Simulation summary

B2 NiGa
functional: DFT (PBE)
density of states N(E) averaged over approximately EF ± 0.2 eV: 0.460 states/eV per atom
mean Fermi velocity ⟨vF⟩: 6.928 10⁵ m/s
Voigt–Reuss–Hill shear modulus: 38.49 GPa
E_VRH: 106.2 GPa
elastic tensor component C11: 165.1 GPa
elastic tensor component C12: 139.2 GPa

TaWS4 in #187, (0001) plane strained biaxially by +1%
functional: PBE+D3(BJ)
density of states N(E) averaged over approximately EF ± 0.2 eV: 0.393 states/eV per atom

Zn3Ge in #139
functional: AM05
density of states N(E) averaged over approximately EF ± 0.2 eV: 0.289 states/eV per atom
mean Fermi velocity ⟨vF⟩: 13.74 10⁵ m/s

AuGaSSe in #187
functional: PBE+D3(BJ)
density of states N(E) averaged over approximately EF ± 0.2 eV: 0.356 states/eV per atom

SnSi3Ge4 in #156, +4.5% shear, axes [0001] and [1-100]
functional: optB88-vdW
density of states N(E) averaged over approximately EF ± 0.2 eV: 0.099 states/eV per atom

V2SeS in #59, (010) plane strained biaxially by +1.6%
functional: DFT (PBEsol)
density of states N(E) averaged over approximately EF ± 0.2 eV: 0.883 states/eV per atom
strain energy Es: 4.528 meV per atom
average in-plane stress (tensile positive): 3.144 GPa

FeCo3PtNi3 in #99, ε = +2% along [001], all other strain components zero
functional: BLYP
density of states N(E) averaged over approximately EF ± 0.2 eV: 1.059 states/eV per atom
spin polarization near the Fermi level: -67.15 %
largest single-site spin moment (m_max): 2.758 Bohr magnetons

Sn2SiGe3 in Imm2
functional: rSCAN
density of states N(E) averaged over approximately EF ± 0.2 eV: 0.026 states/eV per atom

Ti2SSe3, sheet, uniaxial strain of +0.75% in the sheet plane, transverse to the shortest primitive vector
functional: DFT (PBE)
remark: doubtful
density of states N(E) averaged over approximately EF ± 0.2 eV: 0.236 states/eV per atom

Bi2FeAlO6 in #123, P = 12 GPa
functional: revPBE
density of states N(E) averaged over approximately EF ± 0.2 eV: 0.292 states/eV per atom
spin polarization near the Fermi level: -57.38 %

TaMoN2 in #44, ε = +2.4% along [010], all other strain components zero
functional: DFT (PBEsol)
density of states N(E) averaged over approximately EF ± 0.2 eV: 0.414 states/eV per atom
strain energy Es: 14.12 meV per atom
uniaxial stress σ (positive in tension): 18.21 GPa

HfVSi2 in Pmn21
functional: DFT (LDA)
density of states N(E) averaged over approximately EF ± 0.2 eV: 0.641 states/eV per atom

Ag2Cl3 in #167
functional: GFN1-xTB (tight binding)
density of states N(E) averaged over approximately EF ± 0.2 eV: 1.183 states/eV per atom

Cd2SeTe in #166, +4.5% shear, axes [1-100] and [0001]
functional: DFT (r2SCAN)
density of states N(E) averaged over approximately EF ± 0.2 eV: 0.225 states/eV per atom
mean Fermi velocity ⟨vF⟩: 4.131 10⁵ m/s
strain energy Es: 5.019 meV per atom
shear stress τ: 1.413 GPa

PtTe in #166, (0001) plane strained biaxially by +1%
functional: PBE+rVV10L
density of states N(E) averaged over approximately EF ± 0.2 eV: 0.479 states/eV per atom
mean Fermi velocity ⟨vF⟩: 8.245 10⁵ m/s

TaNbGe2 in R-3m
functional: DFT (r2SCAN)
density of states N(E) averaged over approximately EF ± 0.2 eV: 0.617 states/eV per atom
mean Fermi velocity ⟨vF⟩: 4.741 10⁵ m/s

Sn2CGe in P3m1, +2% uniaxial strain along [0001]
functional: DFT (r2SCAN)
density of states N(E) averaged over approximately EF ± 0.2 eV: 0.225 states/eV per atom
mean Fermi velocity ⟨vF⟩: 4.043 10⁵ m/s

HfTaC2 in R-3m
functional: PBE+SOC
density of states N(E) averaged over approximately EF ± 0.2 eV: 0.293 states/eV per atom
mean Fermi velocity ⟨vF⟩: 7.105 10⁵ m/s

B2 CuZr
functional: LDA (VWN)
density of states N(E) averaged over approximately EF ± 0.2 eV: 1.396 states/eV per atom
mean Fermi velocity ⟨vF⟩: 2.966 10⁵ m/s
largest single-site spin moment (m_max): 0.000 Bohr magnetons

purple gold (Al2Au)
functional: r²SCAN+SOC
density of states N(E) averaged over approximately EF ± 0.2 eV: 0.277 states/eV per atom
mean Fermi velocity ⟨vF⟩: 10.66 10⁵ m/s

beta-NiZn in Pm-3m
functional: DFT (PBE)
density of states N(E) averaged over approximately EF ± 0.2 eV: 0.598 states/eV per atom
mean Fermi velocity ⟨vF⟩: 4.424 10⁵ m/s

LiAu2 in #164, +3.6% (0001) biaxial strain, out-of-plane dimension fixed
functional: DFT (PBE)
density of states N(E) averaged over approximately EF ± 0.2 eV: 0.260 states/eV per atom
mean Fermi velocity ⟨vF⟩: 11.58 10⁵ m/s

Ba2C in #166, with the lattice vectors of Ba2N
functional: rSCAN
remark: doubtful
density of states N(E) averaged over approximately EF ± 0.2 eV: 0.936 states/eV per atom

AgGaSSe, sheet, on the lattice of InGaSSe
functional: PW91
density of states N(E) averaged over approximately EF ± 0.2 eV: 0.591 states/eV per atom